First-principles data

With Boltzmann equation in r²SCAN+U, we obtain for Bi$_{2}$MgMnO$_{6}$ (P2$_{1}$/c) (temperature: 300, grain: 50) a mean width of the phonons, as a share of their frequency, at 300 K by the Boltzmann equation in r2SCAN+U of 4.59 % and a share of the lattice thermal conductivity that is tunnelling between modes at 300 K by the Boltzmann equation in r2SCAN+U of 41.11 %.
Calculations on TlBrF (P4/mbm) (temperature: 900, bands: hse06, carriers: holes, doping: 19) with r²SCAN's bands fitted to HSE06's (with spin-orbit coupling) yield a band gap of the bands used, in HSE06 with spin-orbit coupling of 2.25 eV.
With r²SCAN, for the best-conducting or the mean polarisation, we obtain for Nb$_{2}$AuAl$_{3}$ (P6$_{3}$/mmc) (remark: above a zero of ε1 at 0.44 eV that is too damped to count) an energy of the lowest plasmon for the best-conducting or the mean polarisation of 19.03 eV.
With r2SCAN, we obtain for CdIrF$_{6}$ (R-3) a shear modulus of 13 GPa and a Young's modulus of 35 GPa.
With r2SCAN, we obtain for Ca$_{2}$GaSbN$_{4}$ (Pmn2$_{1}$) a net moment of 0.0 μB per atom.
With HSEsol, we obtain for NaSrSnNbO6 (F-43m) an electronic permittivity of 3.98, a lowest optical vibration at Γ of -138 cm⁻¹ and a highest vibration at Γ, with the longitudinal shift of 926 cm⁻¹.
With r2SCAN, we obtain for the CaMg$_{4}$Zn (001) surface (Pmma) a work function of 3.1 eV.
With r2SCAN, we obtain for Bi$_{3}$AsTe$_{6}$ (R3m) a computed Kane energy of the transition across the least direct gap of 0.33 eV.
With HSE06, we obtain for BiIrSe (P213) a computed band gap of 1.2 eV.
Calculations on CdZn$_{2}$O$_{3}$ (Cmc2$_{1}$) (temperature: 300, grain: 20) with Boltzmann equation in r²SCAN yield a mean lattice thermal conductivity at 300 K by the Boltzmann equation in r2SCAN of 11.56 W/(m K), a lattice thermal conductivity in its worst direction at 300 K by the Boltzmann equation in r2SCAN of 10.29 W/(m K), a ratio of the best direction's lattice thermal conductivity to the worst's at 300 K by the Boltzmann equation in r2SCAN of 1.32, a mean width of the phonons, as a share of their frequency, at 300 K by the Boltzmann equation in r2SCAN of 1.20 %, a share of the lattice thermal conductivity that is tunnelling between modes at 300 K by the Boltzmann equation in r2SCAN of 2.00 % and a mean lattice thermal conductivity in r2SCAN at 300 K in grains of 20 nm of 3.94 W/(m K).
Calculations on CaSmMgNbO$_{6}$ (Pc) with r2SCAN yield a density of 5.59 g/cm³ and an energy above competing phases of -6 meV/atom.
With r²SCAN+rVV10, we obtain for InSbTe$_{3}$ (P2/m) a bulk modulus of 31 GPa.
Calculations on BiAl(BO3)2 (R-3) with PBE0 yield an energy of formation of -2.4 eV per atom.
Calculations on InSn$_{3}$Bi (P2$_{1}$/m) with r²SCAN+rVV10, from the optical spectrum yield a plasma energy of the free electrons of 5.70 eV.
With r2SCAN, we obtain for Cu2CdGeSe2S2 (Pmn21) an energy of formation of -0.5 eV per atom.
With r2SCAN, we obtain for the LiCaP (013) surface (Pnma) a surface energy of 0.9 J/m².